Calculated properties

Crystal & Space group & System & Theory & Remark & Result \\
\hline
bare Cu(111) & - & O atom (in O3Ru; bonded to Ru, and to 3 Cu of the surface; one of 2 alike) of the adsorbed product of the step RuO4 → RuO3* + O*, coverage 1.14 per nm² & r²SCAN ΔSCF on r²SCAN+rVV10 geometries & not checked against measurements; the product may have lower forms & O 1s binding energy shift relative to O bonded to Ru in gas-phase RuO₄ (work function of the adsorbate-free surface added) -4.80 eV; initial-state part of BE(O 1s) + Φ(adsorbate-free surface) − BE(1s of Ru-bonded O in RuO₄ gas) -1.36 eV; final-state contribution to the O 1s core-level shift relative to O bonded to Ru in gas-phase RuO₄, with the work function of the adsorbate-free surface added -3.44 eV \\
cubic diamond (C) & - & nitrogen interstitial (Nᵢ), charge -1, no free-carrier scattering, 1e20 defects/cm³ & HSE06 (partly with r²SCAN force constants) + T-matrix and Boltzmann transport & the same calculation in r2SCAN missed its lab check on dopants that give free carriers; from a small supercell, whose images affect the defect strongly & phonon heat conductivity at a temperature of 200 K 2200 W/(m·K); phonon heat conductivity at a temperature of 400 K 735 W/(m·K); phonon heat conductivity at a temperature of 600 K 560 W/(m·K) \\
the gas-phase ligand exchange Sn(CH3)4 + AlH3 → SnH(CH3)3 + AlH2(CH3) & - & - & CCSD(T)//ωB97X-D3(BJ) & not checked against measurements & ΔH_rxn at 298 K -13.5 kJ mol⁻¹ \\
anatase TiO2 with 1 Pb for Ti and 1 O vacancy in 12 formula units & - & lowest arrangement found, stress-free, space group P1, the ideal anatase cell's axes a ≤ b & DFT (LDA) & the same calculation in PBEsol on the r2SCAN+rVV10 structure missed its lab check; the anatase cell is partly reconstructed & ε_∞,aa 6.39; ε_∞ (E ∥ b) 6.56; high-frequency dielectric constant along c 5.91 \\
N₂O on β-Si₃N₄(0001) with surface coverages of 6.0 NH₂/nm² and 6.0 NH/nm² & - & coverage 0.67 per nm², intact & RPBE-D3//r²SCAN+rVV10 & not checked against measurements & E_slab+ads − E_slab − E_ads,free -0.23 eV \\
gaseous SiF3(acac) & - & name: (acetylacetonato)trifluorosilane & PBE0-D3(BJ)//ωB97X-D3(BJ) & not checked against measurements & vertical ionization energy 9.94 eV; adiabatic IP (cation undergoes rearrangement) 9.26 eV; EA_vert 0.81 eV; electron affinity (adiabatic) 1.25 eV; E(neutral) − E(anion) at the anion's equilibrium geometry 1.66 eV \\
oxygen vacancy (V_O) in amorphous indium gallium oxide with In:Ga = 1:1 & - & 180-atom sample no. 5, Fermi level at the conduction band minimum, against ½O2 & HSE06 (relaxed in HSE06) & a learned potential made the glass; not checked against measurements & defect formation energy at the lowest-energy site, q = +2 2.19 eV; defect formation energy at the lowest-energy site, q = 0 2.54 eV \\
hydrogen-terminated germanium (100)-(2×1) with one hydrogen atom at each end of every dimer & - & band of the bend of GeH bonded to three Ge (6 modes per cell) at the reacting site before the step Ge-H* + MoO2Cl2 → Ge-MoO2Cl* + HCl, 1.3 nm² cell & rev-vdW-DF2 & - & intensity-weighted ⟨ν̃_harm⟩ 516 1/cm \\
substitutional V on the Mo site next to a vacancy of Se in a freestanding 2H-MoSe₂ monolayer & - & - & rev-vdW-DF2 & such values missed their lab check & E(-1/-2) - E_VBM 2.21 eV; E_CBM - E(-1/-2) -0.72 eV; vacuum-aligned ε(-1/-2) -3.32 eV \\
gaseous AlOBr & - & name: bromooxoaluminium & ωB97X-D3(BJ) & - & harmonic frequency 1 of 4 (lowest to highest) 177 1/cm; harmonic frequency 2 of 4 (lowest to highest) 177 1/cm; harmonic frequency 3 of 4 (lowest to highest) 392 1/cm; harmonic frequency 4 of 4 (lowest to highest) 1144 1/cm \\
the gas-phase reaction Ti(C5Me5)H(OMe)2 → Ti(C5Me5)(OMe) + MeOH & - & - & transition-state theory on PBE0-D3(BJ) & not checked against measurements; the saddle lies below the separated products; the products need a change of spin & lg(k∞/s⁻¹) at T = 200 °C -11.2; lg(k∞/s⁻¹) at T = 300 °C -6.9; lg(k∞/s⁻¹) at T = 400 °C -3.8 \\
the reaction Mo(CH2CHCH2)Cp(CO)2* → Mo(cyclo[CCHCHCHCH])(CH2CHCH2)(CO)2* + H* on Mo(110) & - & - & RPBE//rev-vdW-DF2 & it probably has a faster way to split & forward activation barrier from the adsorbed reactant 1.28 eV; E_a,app (from the gas-phase reactant) -1.05 eV \\
CaAg₂Ge₂ & #139 & (001) top surface, current in that plane and perpendicular to [100], single crystal with fully diffuse surfaces & r²SCAN + a Boltzmann size-effect model & not checked against measurements; its bulk resistivity comes from a calculation that missed its lab check & thin-film resistivity at 295 K and 5 nm thickness 29.8 μΩ-cm; thin-film resistivity at 295 K and 10 nm thickness 22.8 μΩ-cm; thin-film resistivity at 295 K and 20 nm thickness 18.5 μΩ-cm \\
a-SiCN:H (39 at.% H, Si₃₆N₂₂C₂₈H₅₄) & - & reaction Si-N + HBr → Si-Br + H-N of one molecule with one Si-N bond, at one 1.76 Å bond picked for a low transition state, with the attacked Si bonded to 1 H, 1 N and 2 C, and the leaving N to 3 Si at angles of 112° and 128° to the bond & r²SCAN+rVV10 & barely checked against measurements; the glass is a bond-switching model; probably about 0.2 eV too low, to judge by coupled cluster on molecules; a higher saddle may lie on the way & E(TS) − E(free molecule) − E(empty glass) 0.18 eV \\
elementary step CCCHCHCCC* + * → CCHCHCC* + C2* on Ru(0001) & - & - & optB88-vdW//rev-vdW-DF2 & the same calculation in rev-vdW-DF2 missed its lab check; the barrier may be too low, as DFT didn't follow the whole path & forward activation barrier from the adsorbed reactant 1.18 eV \\
perovskite CaTiO3 with 6 La for Ca and 6 Al for Ti in 8 formula units & - & one quasi-random cell, stress-free, space group Amm2, pseudocubic axes a ≤ b ≤ c & DFT (LDA) & not checked against measurements; includes local shifts around the defects & mean polar displacement Δ_Ti along a 0.000 Å; average Ti polar off-centering along b 0.057 Å; average polar displacement of Ti along c 0.057 Å; ionic contribution to the polarization based on formal charges 0.4 μC cm⁻² \\
amorphous In-Zn-O with In:Zn = 1:2 & - & In atom (bonded to 5 O and 1 H; to 6 O without the defect; 1.94 Å from the defect) at interstitial H (charge -1; as H on metal; nearest metals In at 1.9 Å, In at 1.9 Å, In at 3.1 Å, Zn at 3.1 Å and Zn at 3.2 Å) & HSE06 on r²SCAN geometries & such values missed their lab check, which had only other elements; a learned potential made the glass; usually not the lowest form at this charge & ¹¹⁵In NMR quadrupolar coupling parameter C_Q -314 MHz \\
InGaZnO₄ quenched into the amorphous state at 3 K ps⁻¹ & - & 11 O atoms (those within 4 Å of the defect) at interstitial H (charge -1; as H on metal; nearest metals Zn at 1.6 Å, Zn at 1.7 Å, Ga at 2.7 Å, In at 2.9 Å and In at 3.3 Å) & DFT (r2SCAN) & not checked against measurements; a learned potential made the glass; usually not the lowest form at this charge; without the cell's charged background, about 0.2 eV higher per unit of positive charge & average initial-state O 1s core-level binding energy shift relative to the same atoms in the defect-free structure -0.19 eV \\
a-SiO₂ (4.1 OH/nm²) & - & etch step (*O)2Si(OH)2 + H2O(g) + H2O(g) → (*O)Si(OH)3 + *OH + H2O(g) (H2O breaking the Si-O back bond, with a second H2O as the proton's relay; once the site has reacted with 1 H2O), at the Si that starts bonded to O at 1.61, O at 1.63, O at 1.63 and O at 1.63 Å, whose 1.63 Å bond breaks, 1.45 nm² cell & RPBE//r²SCAN+rVV10 & not checked against measurements; one patch of a glass that a learned potential made; one site of one small amorphous model; the surface is metastable, as it has a lower form & coadsorption energy E_coads of both reactant molecules (negative = bound) -0.67 eV; overall reaction energy (isolated reactants to isolated products) -0.06 eV; ΔE_r for the most favorable site identified (isolated reactants → isolated products) 0.06 eV; reaction energy from separated reactants to adsorbed products -0.11 eV; desorption energy E_des of the volatile product 0.05 eV \\
otherwise hydrogen-saturated 2×1 silicon (001) surface & - & band of the Si-Cl stretch of Cl bonded to Si (one mode per cell) at the reacting site after the step SiH2Cl2(g) → SiH2Cl* + Cl* (at neighbouring atoms of two dimers in one row (bare Ge and bare Ge)), 2.4 nm² cell & rev-vdW-DF2 & not checked against measurements; the product may have lower forms & per-cell infrared absorption intensity for light polarized normal to the surface 19 km/mol \\
Ta/Ir(111) (fcc) with one Ta adatom per cell & - & 102 Å² surface cell & DFT (r2SCAN) & not checked against measurements & k∥-conserving fraction of electron reflection 0.60; interband reflection fraction for electrons 0.46 \\
clean Pt(111) & - & one impact of a neutral 6.8 eV Xe atom, incident at 45° from the normal, on a line that passes 1.40 Å from Pt at the top and 1.12 Å from Pt at the top, slab at 0 K, depths below the host's highest atom, negative above it & r²SCAN molecular dynamics & one trajectory, not a mean & shortest projectile–atom distance in the 1.3 fs snapshot 4.43 Å; shortest projectile–atom distance in the 24 fs snapshot 3.89 Å; shortest projectile–atom distance in the 44.4 fs snapshot 3.47 Å; shortest projectile–atom distance in the 64.8 fs snapshot 3.12 Å; shortest projectile–atom distance in the 85.7 fs snapshot 2.80 Å; shortest projectile–atom distance in the 107.9 fs snapshot 2.46 Å \\
decomposition of adsorbed CHCHCCHCH to adsorbed CHCHCCH and adsorbed CH on Co/Si-terminated CoSi₂(110) & - & - & optB88-vdW//rev-vdW-DF2 & not checked against measurements & ΔE_rxn (species adsorbed separately) 0.83 eV \\
gas-phase reaction Fe(iPrCp)2 → Fe(iPrCp) + iPrCp & - & - & a collision-limit estimate on r²SCAN-D4//PBE0-D3(BJ) & not checked against measurements; a ground state's spin is unsure & upper limit of log10 k∞ (k∞ in s⁻¹) at 200 °C -26.1; upper limit of log10 k∞ (k∞ in s⁻¹) at 300 °C -17.4; upper limit of log10 k∞ (k∞ in s⁻¹) at 400 °C -11.3 \\
Si in fcc Rh (at the Σ3 (111)[11̄0] coherent twin STGB) & - & 1.33 solute atoms per nm² & RPBE & the same calculation in r2SCAN missed its lab check & segregation energy at the most stable site, relative to the most stable site in bulk Rh (negative = bound) -0.06 eV \\
fluorinated α-Al₂O₃(0001) with 10.2 F/nm² & - & reaction Al* + 3 F* + 3 SiBr4(g) → Al vacancy + AlBr3(g) + 3 SiFBr3(g) at a top Al atom (originally bonded to 3 F and 3 O), in a rebuilt form of the surface, 1.37 nm² cell & rev-vdW-DF2//r²SCAN+rVV10 & r2SCAN+rVV10 missed its lab check on which materials etch; the starting site has a lower form; the surface has many rebuilt forms, and lower ones may exist & energy of the overall reaction per atom removed 3.32 eV \\
VSi₂(112̄0) surface V vacancy (C40, Si/V-terminated) & - & ideal cut, lowest-energy termination & RPBE & not checked against measurements; a lower form of the defect may exist; uses lower magnetic states in which it wasn't relaxed; this ideal face wouldn't be stable in equilibrium & effective formation energy at 300 °C relative to the stoichiometric bulk crystal 0.24 eV \\
wurtzite ZnO & - & nitrogen interstitial (Nᵢ), charge +1, spin 1, about Cs symmetry, nucleus: Zn with 4 O at 1.91 to 2.11 Å, 2.81 Å from the atom with the most spin & DD-PBE0 on HSE06 geometries & the isotropic part lacks core polarization & isotropic hyperfine coupling constant of ⁶⁷Zn 2.93 MHz; axial hyperfine parameter b(⁶⁷Zn) (where A∥ = a + 2b) 1.07 MHz \\
pair of neutral He and Pd atoms in vacuum & - & lowest electronic state found, relative to the separate atoms & scalar-relativistic LDA & not checked against measurements & pair potential V(r) at r = 0.07 Å 10768.3 eV; pair potential V(r) at r = 0.1 Å 6254.7 eV; pair potential V(r) at r = 0.125 Å 4313.1 eV; pair potential V(r) at r = 0.15 Å 3125.0 eV; pair potential V(r) at r = 0.2 Å 1835.6 eV; pair potential V(r) at r = 0.25 Å 1191.4 eV \\
amorphous In-Zn-O with In:Zn = 1:1 & - & O vacancy (charge +1; the missing O was bonded to 1 In and 3 Zn; nearest metals In at 1.7 Å, Zn at 2.2 Å, Zn at 2.4 Å, Zn at 2.9 Å and Zn at 3.3 Å) & DFT (r2SCAN) & not checked against measurements; a learned potential made the glass; it may ionize in a larger cell; this form is never the stable one in HSE06 & square root of the second central moment of the full EPR spectrum due to In, Ga and H hyperfine interactions 363.1 mT; rms EPR linewidth ΔB_rms (whole pattern, In, Ga and H hyperfine structure, top-contributing nucleus left out) 10.6 mT; fractional spin participation ratio in a supercell of approximately 160 atoms 0.056 \\
MoO(OH)Cl₂(ads) → MoO₂Cl₂(ads) + H(ads) on hexagonal MoSi₂(101̄1) (Si termination) & - & - & r²SCAN+rVV10//rev-vdW-DF2 & this method puts whole depositions too far uphill & ΔE_rxn (species adsorbed separately) -0.82 eV \\
MoO₂I/Mo₃Si(110) (Si-terminated) & - & - & optB88-vdW//rev-vdW-DF2 & the same calculation in rev-vdW-DF2 missed its lab check & chemisorption or physisorption energy (negative if bound) -4.65 eV; energy of formation from Mo(s), HI(g), H₂O(g) and H₂(g) -3.21 eV \\